Simulation summary

| Compound | Case | Method | Result |
|---|---|---|---|
| aqueous-phase [Co(C2H3O2)(H2O)5]2+ | octahedral, singlet, ligand bound by 1 carboxyl O; ligand, in any protonation state: acetate | ωB97M-V/SMD//B3LYP-D4 with no outer waters | Wiberg index of the cobalt–carboxyl oxygen bond 0.47; lowest Co–H2O bond order (Wiberg) 0.30; maximum Co–OH₂ Wiberg bond index 0.41 |
| [Co(C3H6NO2)(H2O)4]⁺ in aqueous solution | octahedral, quartet, ligand bound by 1 amine N and 1 carboxyl O; ligand, in any protonation state: β-alaninate | ωB97M-V/SMD//B3LYP-D4 with no outer waters | Wiberg index of the cobalt–carboxyl oxygen bond 0.21; Co–ligand Wiberg bond order (amine N donor) 0.23; Co–OH2 Wiberg bond index 0.14 |
| water-solvated [Co(C4H5NO4)(H2O)3] complex | octahedral, quartet, ligand bound by 1 amine N and 2 carboxyl O; ligand, in any protonation state: iminodiacetate | ωB97M-V/SMD//B3LYP-D4 with no outer waters | Wiberg index of the cobalt–carboxyl oxygen bond 0.20; Co–ligand Wiberg bond order (amine N donor) 0.19; lowest Co–H2O bond order (Wiberg) 0.14; maximum Co–OH₂ Wiberg bond index 0.15 |